Task: estimate the r2SCAN result for Si4 Ti5 [Pnma].
Answer: square root of the per-axis mean-square displacement (MSD) of Ti at 0 K 0.040 angstrom and square root of the per-axis mean-square displacement (MSD) of Si at 0 K 0.046 angstrom

Q: What does r²SCAN+U give for Ca2 Mo1 O6 Ta1 [P2₁/c] (at 300 K)?
A: The phonon thermal conductivity is 6.5 W/m·K, the isotopically pure lattice thermal conductivity is 6.5 W/m·K, the lattice thermal conductivity at a grain size of 100 nm is 4.4 W/m·K, the lattice heat diffusivity is 2.4 mm²/s, the isochoric volumetric heat capacity is 2.66 MJ/(m³ K) and the heat-capacity-weighted anharmonic phonon linewidth as a percentage of frequency is 1.9.

Task: estimate the HSE06 with spin–orbit coupling result for mobile holes (h⁺) in ordered InAs₀.₅P₀.₅ [I-42d].
Answer: Seebeck coefficient at 600 K and a carrier concentration of 1e+18 cm⁻³ 576 μV/K, Seebeck coefficient at 600 K and a carrier concentration of 1e+19 cm⁻³ 380 μV/K, Seebeck coefficient at 600 K and a carrier concentration of 1e+20 cm⁻³ 202 μV/K and Seebeck coefficient at 600 K and a carrier concentration of 1e+21 cm⁻³ 82 μV/K

Task: estimate the r²SCAN+U+rVV10 result for Br2 Fe1 [C2/m] (remark: has imaginary modes).
Answer: maximum imaginary frequency in the phonon spectrum (given as negative) -148 cm⁻¹, maximum phonon wavenumber 239 cm⁻¹ and maximum ω_LO(Γ) 237 cm⁻¹

Q: What does r2SCAN give for K3 Lu1 O8 P2 [P2₁/m]?
A: The average self-force constant of K is 48 N/m, the average self-force constant of Lu is 256 N/m, the average self-force constant of P is 1009 N/m and the average self-force constant of O is 320 N/m.

Task: estimate the PBEsol result for Co4 Fe1 Ni4 [I4/mmm].
Answer: resistivity ρ at 300 K 2 μΩ cm

Task: estimate the r²SCAN with spin–orbit coupling result for mobile holes (h⁺) in Ba1 F4 Ge1 O1 [Pbcm].
Answer: Seebeck coefficient at 900 K and a carrier concentration of 1e+18 cm⁻³ 767 μV/K, Seebeck coefficient at 900 K and a carrier concentration of 1e+19 cm⁻³ 568 μV/K, Seebeck coefficient at 900 K and a carrier concentration of 1e+20 cm⁻³ 369 μV/K and Seebeck coefficient at 900 K and a carrier concentration of 1e+21 cm⁻³ 164 μV/K

Task: estimate the HSE06 with spin–orbit coupling result for conduction-band electrons in C1 N1 [Pnnm].
Answer: Seebeck coefficient at 600 K and a carrier concentration of 1e+18 cm⁻³ -699 μV/K, Seebeck coefficient at 600 K and a carrier concentration of 1e+19 cm⁻³ -501 μV/K, Seebeck coefficient at 600 K and a carrier concentration of 1e+20 cm⁻³ -304 μV/K and Seebeck coefficient at 600 K and a carrier concentration of 1e+21 cm⁻³ -119 μV/K